Computed values

Crystal	Space group	Case	Theory	Result
MgScGa	P6$_{3}$/mmc	neutral Ga-on-Sc antisite defect, simulation box of 36 atoms	GGA-PBEsol	density of states within about 0.4 eV of the Fermi energy 0.400 states/eV per atom
C14 MgIr$_{2}$	-	(10$\bar{1}$0) surface, t$_{film}$ = 8.9 Å	HSE	theoretical VBM–CBM gap 0.00 eV
TiNb2As	P1	neutral Nb vacancy (14-fold site), 32-atom cell, from the pure elements	PET-OMat-S (machine-learned potential)	formation energy 2.79 eV
double perovskite Cs₂NaSbCl₆	-	neutral O in an interstitial position (Oᵢ), 30-atom host supercell, chemical potentials taken from the elemental phases	r²SCAN+D3(BJ)-ATM	formation energy 0.95 eV